Compound  Space group  System  lab value  Method  Remark  E_vac − E_CBM [eV]
(100)-oriented BeCdSe2 surface  Pmn2_1  film thickness 7.8 Å  -  r2SCAN meta-GGA  -  3.57
(001)-oriented RbSmC2O6 surface  C2/c  film thickness 13.3 Å  -  r2SCAN meta-GGA  -  5.34
(100)-oriented Si2CGe surface  C2  film thickness 6.9 Å  -  r2SCAN meta-GGA  -  4.53
(100)-oriented CdSbP surface  C2  film thickness 4.4 Å  -  DFT (PBEsol)  -  3.60
(100)-oriented ScGeTaO6 surface  P4_2nm  film thickness 9.3 Å  -  DFT-LDA  -  5.66
(11-20)-oriented Mg2CdZnSe4 surface  P3m1  film thickness 6.3 Å  -  r2SCAN meta-GGA  -  3.37
(001)-oriented Ba2GeO4 surface  I4/mmm  film thickness 12.9 Å  -  HSEsol  -  0.60
InGa3TeSe3  Cm  sheet, 2 layers  -  PBEsol+D3(BJ)  doubtful  4.48
(010)-oriented Cs2Pb2STe2 surface  C2/m  film thickness 5.2 Å  -  r2SCAN meta-GGA  -  1.76
(100)-oriented CuInS2 surface  Pnma  film thickness 19.2 Å  CuInS2 (chalcopyrite, I-42d): electron affinity = 4.04 eV  r2SCAN meta-GGA  -  4.96
(010)-oriented BaPbHgO2Br2 surface  Cm  film thickness 4.1 Å  -  DFT (PBEsol)  -  2.81
pucherite (BiVO4)  -  (010)-oriented surface, film thickness 17.8 Å  -  HSE06 hybrid DFT  -  4.36